Calculated properties

EAM (force field) run on C15 ZrMo2 finished: lowest zone-center optical phonon frequency (negative if imaginary) = 124.5 cm-1
GGA-PBEsol run on Zn2SeTe [P3m1, No. 156], -1.5% biaxial strain in the (11-20) plane, other dimensions held finished: lowest zone-center optical phonon frequency (negative if imaginary) = 40.02 cm-1